DFT results

In<sub>x</sub>Ga<sub>1−x</sub>Sb (x = 0.3125)/In<sub>0.125</sub>Al<sub>0.875</sub>As<sub>0.0625</sub>Sb<sub>0.9375</sub> heterojunction, strained to In<sub>0.25</sub>Ga<sub>0.75</sub>Sb (001) | HSE06+SOC | conduction band offset E<sub>c</sub>(In<sub>0.125</sub>Al<sub>0.875</sub>As<sub>0.0625</sub>Sb<sub>0.9375</sub>) − E<sub>c</sub>(In<sub>0.3125</sub>Ga<sub>0.6875</sub>Sb) 0.685 eV | valence band offset E<sub>v</sub>(In<sub>0.3125</sub>Ga<sub>0.6875</sub>Sb) − E<sub>v</sub>(In<sub>0.125</sub>Al<sub>0.875</sub>As<sub>0.0625</sub>Sb<sub>0.9375</sub>) 0.426 eV | theoretical band gap of In<sub>0.3125</sub>Ga<sub>0.6875</sub>Sb 0.297 eV | theoretical band gap of In<sub>0.125</sub>Al<sub>0.875</sub>As<sub>0.0625</sub>Sb<sub>0.9375</sub> 1.41 eV